Relaxed structures from a DFT study of an O vacancy near the interface of Al2SiO5 on GaN(0001)

They can include metastable forms and reference structures, such as a clean host or a free molecule. Learned potentials proposed many of the starting structures, and made any amorphous part.

A reaction's end (Al30Ga75H6N75O75Si15, charge +2), relaxed in r2SCAN:
276
Lattice="11.4785 0 0 -0.4415 11.47 0 0.5053 -0.5656 23.5528" pbc="T T T"
N 3.586 0.923 0.036
N 7.234 8.61 0.048
N 0.991 10.134 0.041
N 0.47 1.662 0.068
N 2.701 3.96 0.083
N 8.074 5.552 0.078
N 10.278 7.843 0.064
N 9.378 10.872 0.085
Ga 8.453 0.719 0.512
Ga 5.383 1.496 0.499
Ga 7.568 3.738 0.563
Ga 4.513 4.515 0.579
Ga 1.421 5.291 0.635
Ga 9.872 6.007 0.624
Ga 6.696 6.828 0.631
Ga 3.64 7.527 0.557
Ga 5.848 9.834 0.576
Ga 2.811 10.557 0.605
Ga 2.246 2.194 0.698
Ga 10.688 2.998 0.667
Ga 0.582 8.329 0.657
Ga 8.935 9.08 0.73
Ga -0.333 11.377 0.726
N 8.468 0.69 2.494
N 5.398 1.45 2.484
N 7.596 3.745 2.528
N 3.62 7.56 2.547
N 5.847 9.885 2.541
N 2.294 2.196 2.624
N 10.689 2.981 2.609
N 4.513 4.501 2.554
N 1.428 5.295 2.588
N 9.824 6.04 2.582
N 6.722 6.813 2.59
N 0.562 8.333 2.594
N 8.945 9.101 2.649
N 2.758 10.62 2.566
N -0.346 11.38 2.645
Ga 6.713 0.192 3.181
Ga 3.647 0.929 3.201
Ga 8.908 2.471 3.184
Ga 5.832 3.232 3.172
Ga 2.756 4.001 3.2
Ga 11.143 4.77 3.222
Ga 8.043 5.53 3.193
Ga 4.949 6.288 3.184
Ga 1.885 7.063 3.237
Ga 10.274 7.819 3.238
Ga 7.155 8.595 3.214
Ga 4.081 9.342 3.185
Ga 1.004 10.116 3.239
Ga 9.349 10.9 3.231
Ga 0.53 1.702 3.257
N 8.921 2.472 5.147
N 5.835 3.239 5.138
N 6.719 0.19 5.153
N 3.636 0.938 5.168
N 0.538 1.702 5.208
N 2.75 3.997 5.168
N 11.145 4.765 5.174
N 8.044 5.532 5.159
N 4.951 6.295 5.152
N 1.874 7.068 5.189
N 10.267 7.835 5.192
N 7.154 8.598 5.173
N 4.077 9.354 5.155
N 0.992 10.127 5.192
N 9.362 10.898 5.184
Ga 11.575 -0.086 5.824
Ga 8.483 0.7 5.801
Ga 5.393 1.468 5.79
Ga 2.313 2.216 5.808
Ga 10.686 2.984 5.791
Ga 7.596 3.745 5.777
Ga 4.516 4.516 5.788
Ga 1.436 5.278 5.795
Ga 9.815 6.041 5.78
Ga 6.709 6.808 5.787
Ga 3.647 7.573 5.804
Ga 0.559 8.347 5.823
Ga 8.92 9.106 5.796
Ga 5.831 9.872 5.798
Ga 2.761 10.624 5.816
N 7.6 3.746 7.744
N 9.825 6.043 7.733
N 11.568 -0.091 7.801
N 8.497 0.703 7.768
N 5.383 1.485 7.754
N 2.303 2.214 7.788
N 10.691 2.985 7.756
N 4.513 4.522 7.759
N 1.44 5.285 7.753
N 6.704 6.811 7.757
N 3.649 7.575 7.763
N 0.57 8.365 7.785
N 8.919 9.105 7.763
N 5.83 9.879 7.768
N 2.758 10.622 7.79
Ga 6.712 0.21 8.34
Ga 11.156 4.771 8.346
Ga 8.049 5.54 8.33
Ga 10.269 7.835 8.338
Ga 3.636 0.932 8.402
Ga 0.522 1.702 8.379
Ga 8.929 2.493 8.385
Ga 5.836 3.267 8.399
Ga 2.755 4.013 8.387
Ga 4.942 6.295 8.424
Ga 1.892 7.069 8.388
Ga 7.152 8.592 8.387
Ga 4.075 9.338 8.435
Ga 9.351 10.876 8.414
Ga 1 10.145 8.451
N 6.705 0.252 10.281
N 11.173 4.768 10.315
N 8.072 5.554 10.271
N 1.894 7.074 10.337
N 10.294 7.83 10.276
N 3.628 0.929 10.381
N 0.498 1.692 10.362
N 8.944 2.508 10.377
N 5.839 3.292 10.384
N 2.741 4.014 10.368
N 4.931 6.28 10.412
N 7.137 8.589 10.368
N 4.087 9.317 10.411
N 9.313 10.868 10.422
N 0.998 10.18 10.479
Ga 9.842 6.059 10.82
Ga 8.444 0.727 10.916
Ga 5.384 1.495 10.924
Ga 2.278 2.215 10.871
Ga 10.712 3.016 10.94
Ga 1.44 5.316 10.949
Ga 6.716 6.779 10.909
Ga 0.564 8.341 10.901
Ga 5.844 9.928 10.908
Ga 11.508 -0.072 11.02
Ga 7.615 3.808 10.982
Ga 8.927 9.025 11.003
Ga 4.487 4.518 11.056
Ga 3.621 7.547 11.142
Ga 2.823 10.609 11.116
H 9.087 8.66 12.494
H 7.746 3.939 12.577
O 6.107 10.552 12.643
O 2.167 2.129 12.745
O 9.856 5.757 12.708
O 6.859 6.362 12.734
O 0.737 8.217 12.734
O 5.279 1.658 12.817
O 11.163 0.29 12.934
O 8.237 1.112 12.872
O 11.017 3.129 12.894
O 4.148 4.152 12.938
O 1.196 5.43 12.866
O 3.482 7.153 12.94
O 3.372 10.417 12.888
H 8.744 1.899 13.131
Al 0.58 1.782 13.515
Al 11.154 4.81 13.472
Al 8.306 5.618 13.531
Al 3.756 2.259 13.608
Al 6.645 1.148 13.8
Al 2.111 6.619 13.84
Si 6.494 9.982 14.07
O 8.139 9.985 14.064
Si 0.512 8.871 14.166
Al 9.638 11.048 14.2
Al 6.309 6.984 14.332
O 1.397 10.167 14.445
Si 2.912 10.784 14.373
Si 4.235 4.74 14.476
O 10.453 9.329 14.488
O 3.418 0.883 14.641
O 5.878 8.618 14.568
O 8.129 7.056 14.674
O 8.712 4.467 14.785
O 6.997 2.378 14.947
O 5.504 5.583 14.902
O 6.461 -0.235 15.03
O 0.955 7.524 15.043
Al 8.86 8.591 14.954
O 2.909 5.514 15.118
O 0.746 1.678 15.19
O 4.017 3.236 15.151
O 11.169 5.178 15.254
O 9.777 0.573 15.533
O 3.619 10.29 15.838
Si 9.72 4.691 15.977
Si 6.663 2.445 16.497
Al 11.524 6.683 16.489
O 8.671 9.26 16.472
Al 1.062 0.806 16.592
Al 5.612 -0.345 16.677
O 10.071 3.281 16.747
O 5.295 1.511 16.777
Al 3.588 2.407 16.779
O 0.755 10.551 16.842
O 9.659 6.058 16.914
Al 9.498 1.347 17.025
O 1.781 3.485 16.962
Al 2.78 5.04 17.003
O 6.613 3.891 17.149
O 2.685 0.955 17.305
O 7.748 1.57 17.426
O 1.451 6.175 17.423
O 11.112 8.138 17.369
Al 2.66 10.62 17.393
Al 11.69 3.216 17.647
O 6.696 6.776 17.636
O 3.872 6.59 17.678
O 6.516 10.164 17.687
O 4.02 3.882 17.752
O 11.31 1.372 17.88
Si 0.371 9.404 17.95
Si 8.128 9.72 17.876
Al 8.385 6.706 18.236
O 2.008 9.035 18.164
O 4.204 10.824 18.219
O 9.332 -0.273 18.287
Si 5.324 6.899 18.475
Al 2.412 7.316 18.466
Al 5.596 4.086 18.567
O 8.37 8.429 18.828
O 11.256 4.143 19.03
O 4.987 8.317 19.186
Al 5.433 10.068 19.218
O 11.22 10.179 19.178
Al 10.744 0.145 19.282
Al 7.542 1.707 19.349
O 9.159 2.521 19.307
O 8.777 5.283 19.252
O 5.422 5.598 19.507
O 6.211 2.806 19.59
Si 9.736 4.059 19.608
O 7.066 0.059 19.936
O 2.05 6.95 20.06
O 10.674 0.899 20.917
O 5.342 10.008 21.076
O 10.132 3.76 21.225
O 1.723 -0.386 21.286
O 7.687 1.974 21.297
O 1.413 2.565 21.305
O 2.323 4.722 21.314
O 9.376 7.305 21.289
O 6.345 7.509 21.339
O 8.038 9.86 21.326
O 4.62 2.616 21.389
O 0.231 8.63 21.447
O 2.925 9.035 21.361
Si 6.249 2.931 21.504
O 6.699 4.474 21.472
Al 5.68 5.878 21.504
O 0.241 5.997 21.461
Si 2.434 6.348 21.502
O 4.061 6.677 21.479
Si 6.746 10.795 21.474
Al 9.442 2.119 21.586
Al 0.456 4.225 21.607
Al 4.602 8.439 21.582
Al 7.925 8.143 21.702
Al 0.837 0.987 21.768
Al 3.056 3.2 21.787
Si 1.512 9.582 21.818
Si 10.861 7.303 21.856
H 4.04 0.356 22.568
H 8.539 5.002 22.61
H 9.889 10.229 22.619
N 7.174 -0.342 23.247
N 6.323 2.688 23.403
N 2.317 6.52 23.368
N 9.463 1.931 23.457
N 11.685 4.163 23.527
N 5.478 5.717 23.524
N 4.625 8.736 23.516

A reaction's end (Al30Ga75H6N75O75Si15, charge +2), relaxed in r2SCAN:
276
Lattice="11.4785 0 0 -0.4415 11.47 0 0.5053 -0.5656 23.5528" pbc="T T T"
N 3.591 0.922 0.035
N 0.993 10.132 0.041
N 0.475 1.66 0.069
N 2.705 3.958 0.085
N 8.079 5.548 0.077
N 10.28 7.839 0.058
N 7.238 8.606 0.051
N 9.382 10.869 0.087
Ga 8.458 0.711 0.523
Ga 5.387 1.494 0.499
Ga 7.574 3.739 0.576
Ga 4.516 4.514 0.582
Ga 1.422 5.289 0.635
Ga 9.877 6.005 0.623
Ga 6.701 6.825 0.636
Ga 3.641 7.528 0.559
Ga 5.851 9.83 0.582
Ga 2.812 10.556 0.608
Ga 2.251 2.191 0.701
Ga 10.7 2.996 0.68
Ga 0.582 8.326 0.658
Ga 8.941 9.076 0.733
Ga -0.33 11.375 0.73
N 8.473 0.685 2.499
N 5.404 1.447 2.482
N 7.602 3.74 2.534
N 3.623 7.556 2.547
N 5.852 9.88 2.544
N 2.298 2.191 2.627
N 10.696 2.977 2.617
N 4.519 4.495 2.554
N 1.432 5.29 2.587
N 9.831 6.035 2.581
N 6.729 6.808 2.592
N 0.566 8.329 2.594
N 2.761 10.616 2.567
N -0.342 11.376 2.647
N 8.952 9.096 2.65
Ga 6.717 0.187 3.186
Ga 3.652 0.924 3.206
Ga 8.914 2.465 3.192
Ga 5.838 3.227 3.178
Ga 2.76 3.996 3.203
Ga 11.148 4.766 3.231
Ga 8.052 5.526 3.199
Ga 4.954 6.283 3.184
Ga 1.888 7.059 3.239
Ga 10.279 7.813 3.243
Ga 7.162 8.591 3.219
Ga 4.084 9.338 3.188
Ga 1.007 10.111 3.245
Ga 9.355 10.894 3.239
Ga 0.535 1.696 3.266
N 5.843 3.23 5.141
N 4.957 6.287 5.148
N 6.726 0.185 5.154
N 3.642 0.931 5.17
N 0.542 1.694 5.215
N 8.928 2.464 5.152
N 2.755 3.99 5.168
N 11.15 4.759 5.181
N 8.056 5.523 5.161
N 1.878 7.062 5.189
N 10.275 7.828 5.195
N 7.163 8.592 5.176
N 4.08 9.35 5.156
N 0.995 10.12 5.196
N 9.368 10.891 5.189
Ga 11.579 -0.093 5.838
Ga 8.489 0.692 5.812
Ga 5.4 1.459 5.797
Ga 2.318 2.208 5.813
Ga 10.689 2.976 5.802
Ga 7.605 3.737 5.785
Ga 4.523 4.507 5.787
Ga 1.441 5.271 5.8
Ga 9.823 6.037 5.794
Ga 6.718 6.798 5.783
Ga 3.653 7.566 5.8
Ga 0.565 8.34 5.832
Ga 8.931 9.099 5.805
Ga 5.837 9.867 5.8
Ga 2.763 10.618 5.823
N 9.836 6.041 7.749
N 6.717 6.795 7.745
N 11.57 -0.1 7.813
N 8.502 0.694 7.775
N 5.391 1.472 7.76
N 2.307 2.203 7.79
N 10.693 2.977 7.766
N 7.61 3.735 7.75
N 4.522 4.508 7.753
N 1.446 5.276 7.756
N 3.659 7.563 7.755
N 0.58 8.357 7.794
N 8.936 9.096 7.769
N 5.835 9.872 7.766
N 2.755 10.616 7.798
Ga 8.058 5.529 8.338
Ga 6.721 0.2 8.357
Ga 3.642 0.924 8.408
Ga 0.525 1.694 8.39
Ga 8.932 2.48 8.409
Ga 5.845 3.255 8.401
Ga 2.764 4.002 8.383
Ga 11.162 4.76 8.358
Ga 4.956 6.283 8.409
Ga 1.904 7.06 8.39
Ga 10.285 7.832 8.366
Ga 7.162 8.579 8.369
Ga 4.075 9.328 8.428
Ga 9.351 10.869 8.436
Ga 0.998 10.137 8.474
N 6.709 0.233 10.301
N 11.181 4.758 10.329
N 8.083 5.54 10.281
N 1.923 7.058 10.334
N 10.325 7.828 10.316
N 7.148 8.57 10.325
N 3.633 0.923 10.39
N 0.498 1.688 10.367
N 8.942 2.494 10.4
N 5.849 3.273 10.382
N 2.753 3.998 10.359
N 4.956 6.26 10.385
N 4.078 9.304 10.395
N 9.305 10.859 10.434
N 0.988 10.171 10.512
Ga 9.851 6.052 10.825
Ga 5.392 1.48 10.925
Ga 2.277 2.206 10.871
Ga 1.459 5.301 10.935
Ga 6.729 6.777 10.899
Ga 0.607 8.32 10.948
Ga 5.848 9.888 10.874
Ga 11.49 -0.068 11.044
Ga 8.437 0.719 10.986
Ga 10.707 3.005 10.969
Ga 7.621 3.795 11.005
Ga 4.5 4.507 11.036
Ga 8.92 9.017 11.015
Ga 3.662 7.528 11.125
Ga 2.823 10.6 11.116
H 8.982 8.629 12.498
H 7.692 3.966 12.597
O 6.021 10.361 12.628
O 2.173 2.128 12.746
O 9.867 5.764 12.726
O 6.878 6.452 12.738
O 5.328 1.679 12.845
O 1.025 8.154 12.769
O 11.067 0.383 12.922
O 8.269 0.984 12.915
O 11.063 3.175 12.9
O 4.175 4.14 12.914
O 1.26 5.444 12.854
O 3.641 7.1 12.925
O 3.341 10.462 12.891
Al 11.213 4.849 13.442
Al 0.578 1.796 13.522
Al 3.766 2.27 13.599
Al 8.324 5.752 13.553
Al 6.73 1.205 13.765
Al 2.185 6.687 13.774
Al 9.547 0.168 13.918
Si 6.488 9.99 14.076
O 8.14 10.061 14.058
Si 0.583 8.807 14.183
Si 4.267 4.763 14.44
Al 6.297 7.048 14.35
O 10.518 8.919 14.427
O 1.357 10.191 14.444
Si 2.869 10.815 14.369
O 3.379 0.916 14.651
O 8.117 7.133 14.704
O 5.902 8.673 14.733
H 7.706 3.314 14.821
O 8.598 4.501 14.827
O 5.56 5.576 14.868
Al 8.91 8.686 14.935
O 6.473 -0.149 14.984
O 7.069 2.512 14.991
O 4.06 3.256 15.129
O 2.957 5.534 15.091
O 1.144 7.521 15.09
O 0.702 1.704 15.204
O 11.115 5.243 15.211
O 9.58 0.785 15.495
O 3.611 10.319 15.823
Si 9.701 4.753 15.98
Al 0.095 6.734 16.442
O 8.747 9.371 16.46
Al 5.61 -0.355 16.639
Al 1.045 0.78 16.564
Si 6.612 2.454 16.604
O 5.273 1.52 16.696
Al 3.517 2.443 16.734
O 10.065 3.343 16.724
O 0.766 10.54 16.848
O 1.807 3.507 16.888
O 9.636 6.103 16.904
Al 2.808 5.077 16.962
Al 9.473 1.4 17.079
O 6.59 3.922 17.167
O 2.666 0.97 17.294
O 1.456 6.162 17.416
O 11.146 8.123 17.408
Al 2.66 10.636 17.394
O 7.692 1.566 17.45
Al 11.712 3.23 17.576
O 4.014 3.887 17.741
O 3.877 6.609 17.672
O 6.702 6.77 17.655
O 6.523 10.191 17.665
O 11.307 1.387 17.843
Si 8.144 9.759 17.851
Si 0.38 9.408 17.967
Al 8.4 6.726 18.234
O 2.022 9.051 18.188
O 4.217 10.852 18.199
O 9.32 -0.219 18.297
Si 5.326 6.915 18.478
Al 2.401 7.316 18.462
Al 5.563 4.106 18.596
O 8.372 8.459 18.796
O 11.288 4.121 18.991
O 9.175 2.518 19.2
O 8.809 5.281 19.233
O 4.998 8.339 19.178
Al 5.442 10.087 19.205
O 11.211 10.203 19.175
Al 10.748 0.176 19.275
Al 7.555 1.719 19.38
O 5.399 5.617 19.519
O 6.212 2.812 19.581
Si 9.766 4.045 19.562
O 7.072 0.074 19.956
O 2.054 6.947 20.06
O 10.679 0.915 20.918
O 5.34 10.015 21.07
O 10.148 3.735 21.182
O 1.722 -0.389 21.286
O 7.726 2.025 21.276
O 1.427 2.563 21.305
O 2.329 4.724 21.317
O 9.374 7.306 21.281
O 6.345 7.517 21.341
O 8.04 9.853 21.327
O 4.632 2.634 21.388
O 0.234 8.625 21.443
O 2.925 9.036 21.362
Si 6.261 2.948 21.514
O 6.703 4.491 21.466
Al 5.678 5.89 21.514
O 0.232 5.988 21.451
Si 2.439 6.35 21.503
O 4.062 6.687 21.487
Si 6.747 10.785 21.479
Al 9.467 2.122 21.628
Al 0.464 4.22 21.599
Al 4.602 8.448 21.582
Al 7.926 8.14 21.709
Al 0.846 0.988 21.77
Al 3.064 3.203 21.791
Si 10.86 7.297 21.85
Si 1.511 9.579 21.818
H 4.043 0.351 22.567
H 8.54 4.999 22.609
H 9.892 10.226 22.62
N 7.18 -0.34 23.246
N 6.334 2.688 23.397
N 2.317 6.518 23.368
N 9.47 1.929 23.479
N 11.686 4.157 23.52
N 5.481 5.716 23.526
N 4.629 8.738 23.516

A reaction's end (Al30Ga75H6N75O75Si15, charge +2), relaxed in r2SCAN:
276
Lattice="11.4785 0 0 -0.4415 11.47 0 0.5053 -0.5656 23.5528" pbc="T T T"
N 3.59 0.917 0.034
N 0.991 10.128 0.039
N 0.475 1.657 0.068
N 2.707 3.954 0.081
N 8.079 5.544 0.08
N 10.28 7.837 0.056
N 7.238 8.606 0.05
N 9.38 10.866 0.084
Ga 8.454 0.709 0.515
Ga 5.387 1.493 0.495
Ga 3.643 7.521 0.549
Ga 7.57 3.733 0.57
Ga 4.521 4.506 0.568
Ga 1.422 5.284 0.626
Ga 9.878 6 0.614
Ga 6.702 6.822 0.628
Ga 5.848 9.828 0.574
Ga 2.812 10.549 0.598
Ga 2.251 2.187 0.692
Ga 10.699 2.994 0.672
Ga 0.583 8.321 0.651
Ga 8.941 9.072 0.727
Ga -0.33 11.371 0.722
N 8.472 0.676 2.498
N 5.402 1.438 2.484
N 7.6 3.731 2.536
N 3.622 7.546 2.543
N 5.85 9.87 2.541
N 2.297 2.181 2.621
N 10.694 2.967 2.616
N 4.519 4.484 2.551
N 1.431 5.281 2.583
N 9.829 6.026 2.579
N 6.73 6.798 2.591
N 0.565 8.318 2.59
N 8.951 9.087 2.648
N 2.76 10.605 2.563
N -0.343 11.367 2.642
Ga 6.715 0.176 3.177
Ga 3.649 0.913 3.195
Ga 8.912 2.455 3.185
Ga 5.836 3.217 3.173
Ga 2.759 3.986 3.191
Ga 11.148 4.757 3.221
Ga 8.051 5.515 3.193
Ga 4.953 6.273 3.173
Ga 1.888 7.049 3.232
Ga 10.279 7.803 3.235
Ga 7.161 8.582 3.21
Ga 4.082 9.327 3.18
Ga 1.006 10.101 3.236
Ga 9.354 10.884 3.23
Ga 0.535 1.685 3.256
N 6.723 0.166 5.149
N 5.841 3.216 5.148
N 4.955 6.273 5.142
N 3.636 0.915 5.163
N 0.542 1.678 5.209
N 8.925 2.449 5.156
N 2.752 3.975 5.162
N 11.149 4.746 5.177
N 8.054 5.506 5.166
N 1.876 7.047 5.186
N 10.274 7.813 5.192
N 7.162 8.576 5.173
N 4.077 9.333 5.154
N 0.991 10.105 5.191
N 9.368 10.875 5.184
Ga 11.577 -0.109 5.832
Ga 8.486 0.669 5.796
Ga 5.394 1.436 5.78
Ga 2.316 2.193 5.805
Ga 10.694 2.962 5.787
Ga 7.603 3.721 5.782
Ga 4.515 4.498 5.775
Ga 1.44 5.258 5.792
Ga 9.825 6.024 5.785
Ga 6.713 6.784 5.772
Ga 3.652 7.549 5.797
Ga 0.564 8.326 5.826
Ga 8.929 9.084 5.798
Ga 5.833 9.848 5.793
Ga 2.758 10.601 5.814
N 5.38 1.439 7.745
N 4.51 4.498 7.748
N 9.837 6.024 7.748
N 6.713 6.774 7.741
N 11.566 -0.119 7.811
N 8.497 0.662 7.763
N 2.306 2.186 7.786
N 10.699 2.958 7.755
N 7.606 3.713 7.782
N 1.443 5.258 7.75
N 3.66 7.537 7.756
N 0.579 8.339 7.791
N 8.932 9.076 7.764
N 5.832 9.846 7.762
N 2.748 10.592 7.789
Ga 6.716 0.173 8.348
Ga 8.062 5.533 8.313
Ga 3.631 0.897 8.404
Ga 0.528 1.672 8.388
Ga 8.955 2.431 8.365
Ga 5.803 3.218 8.354
Ga 2.754 3.984 8.383
Ga 11.165 4.741 8.352
Ga 4.958 6.265 8.421
Ga 1.901 7.04 8.388
Ga 10.286 7.821 8.362
Ga 7.161 8.556 8.368
Ga 4.067 9.307 8.42
Ga 9.35 10.844 8.437
Ga 0.994 10.118 8.475
N 6.7 0.202 10.286
N 11.182 4.736 10.319
N 8.09 5.519 10.301
N 1.918 7.035 10.329
N 10.318 7.815 10.31
N 7.15 8.527 10.322
N 3.621 0.893 10.381
N 0.494 1.67 10.364
N 8.956 2.447 10.394
N 5.811 3.234 10.363
N 2.75 3.979 10.36
N 4.973 6.235 10.409
N 4.067 9.278 10.383
N 9.297 10.839 10.435
N 0.979 10.155 10.512
Ga 7.603 3.735 10.648
Ga 9.877 6.04 10.826
Ga 5.376 1.424 10.94
Ga 2.277 2.183 10.875
Ga 0.603 8.303 10.95
Ga 5.84 9.846 10.856
Ga 8.413 0.67 11.01
Ga 10.722 2.992 10.978
Ga 1.459 5.284 10.951
Ga 6.736 6.755 10.96
Ga 8.914 9 11.022
Ga 11.48 -0.083 11.055
Ga 4.481 4.493 11.057
Ga 3.654 7.511 11.127
Ga 2.816 10.571 11.127
H 8.956 8.623 12.509
O 6.06 10.275 12.593
O 2.172 2.124 12.743
H 7.176 3.858 12.745
O 9.939 5.823 12.715
O 5.309 1.645 12.821
H 7.838 3.502 12.843
O 6.985 6.406 12.801
O 1.016 8.133 12.761
O 11.04 0.4 12.916
O 8.226 0.985 12.906
O 11.057 3.179 12.897
O 4.202 4.126 12.93
O 1.275 5.418 12.862
O 3.635 7.078 12.916
O 3.357 10.42 12.89
Al 0.576 1.795 13.527
Al 11.227 4.843 13.483
Al 3.767 2.253 13.612
Al 8.495 5.99 13.672
Al 6.7 1.242 13.829
Al 2.195 6.665 13.793
Al 9.514 0.216 13.927
Si 6.465 9.972 14.073
O 8.126 10.096 14.096
Si 0.589 8.797 14.176
Al 6.313 7.035 14.408
O 10.521 8.894 14.411
O 1.349 10.19 14.414
Si 2.874 10.791 14.368
Si 4.27 4.743 14.469
O 3.385 0.89 14.634
O 5.864 8.655 14.718
O 8.723 4.644 14.763
O 8.117 7.278 14.805
O 5.544 5.581 14.891
O 6.415 -0.187 14.964
O 6.978 2.482 14.967
Al 8.941 8.808 15.027
O 4.031 3.242 15.143
O 2.957 5.525 15.103
O 1.167 7.529 15.091
O 0.73 1.73 15.2
O 11.192 5.253 15.25
O 9.623 0.818 15.5
O 3.594 10.307 15.83
Si 9.732 4.78 15.978
Si 6.624 2.494 16.514
Al 0.118 6.742 16.455
O 8.856 9.532 16.529
Al 5.6 -0.316 16.648
Al 1.044 0.808 16.569
O 10.08 3.372 16.738
O 5.266 1.541 16.763
Al 3.553 2.441 16.782
O 0.763 10.559 16.832
O 1.808 3.519 16.931
O 9.67 6.122 16.921
Al 2.81 5.079 16.989
Al 9.461 1.486 17.059
O 6.594 3.936 17.172
O 2.663 0.979 17.303
O 7.692 1.604 17.43
O 1.471 6.182 17.437
O 11.152 8.142 17.394
Al 2.652 10.644 17.392
Al 0.238 3.256 17.615
O 3.887 6.624 17.685
O 6.71 6.798 17.652
O 6.524 10.205 17.671
O 11.307 1.414 17.85
O 4.018 3.904 17.767
Si 8.151 9.822 17.899
Si 0.37 9.433 17.955
Al 8.41 6.747 18.233
O 2.009 9.071 18.197
O 4.206 10.846 18.202
O 9.273 -0.153 18.384
Si 5.337 6.924 18.484
Al 2.412 7.341 18.471
Al 5.588 4.105 18.59
O 8.372 8.481 18.791
O 11.289 4.138 19.036
O 9.172 2.547 19.207
O 8.81 5.311 19.246
O 4.999 8.341 19.201
Al 5.433 10.097 19.207
O 11.194 10.232 19.157
Al 10.747 0.217 19.272
Al 7.56 1.71 19.336
O 5.427 5.621 19.521
O 6.231 2.823 19.605
Si 9.754 4.068 19.581
O 7.029 0.083 19.952
O 2.055 6.955 20.066
O 10.687 0.931 20.925
O 5.331 10.018 21.082
O 10.13 3.748 21.202
O 1.727 -0.389 21.287
O 7.73 1.998 21.276
O 1.43 2.564 21.301
O 2.326 4.726 21.314
O 9.372 7.323 21.281
O 6.348 7.518 21.345
O 8.028 9.87 21.323
O 4.634 2.641 21.387
O 0.222 5.989 21.448
O 0.231 8.63 21.44
O 2.926 9.028 21.368
Si 6.271 2.943 21.48
O 6.721 4.487 21.479
Al 5.691 5.884 21.499
Si 2.448 6.351 21.5
O 4.07 6.678 21.486
Si 6.733 10.801 21.474
Al 9.463 2.124 21.624
Al 0.459 4.222 21.581
Al 4.608 8.442 21.569
Al 7.924 8.155 21.703
Al 0.85 0.99 21.767
Al 3.066 3.205 21.783
Si 10.858 7.301 21.844
Si 1.512 9.577 21.814
H 4.045 0.347 22.565
H 8.536 4.989 22.611
H 9.89 10.224 22.617
N 7.176 -0.343 23.251
N 6.336 2.681 23.393
N 2.319 6.514 23.365
N 9.469 1.926 23.481
N 11.687 4.154 23.514
N 5.484 5.711 23.525
N 4.629 8.73 23.514
